DFT results

r2SCAN run on Aurivillius-phase Ta2Bi2SrO9 (Cmc2_1, no. 36), lithium replacing bismuth finished: shortest Li–O bond length, q = +3 = 1.93 Å, Li displacement from the ideal lattice site, charge state +3 = 1.41 Å, shortest Li–O bond length, q = +2 = 1.92 Å, Li displacement from the ideal lattice site, charge state +2 = 1.50 Å, shortest Li–O bond length, q = -2 = 2.00 Å, Li displacement from the ideal lattice site, charge state -2 = 0.76 Å
HSE06 run on rutile GeO2, lithium replacing germanium finished: shortest Li–O bond length, q = +1 = 1.92 Å, Li displacement from the ideal lattice site, charge state +1 = 0.04 Å, shortest Li–O bond length, q = 0 = 1.89 Å, Li displacement from the ideal lattice site, charge state 0 = 0.09 Å, shortest Li–O bond length, q = -2 = 1.91 Å, Li displacement from the ideal lattice site, charge state -2 = 0.08 Å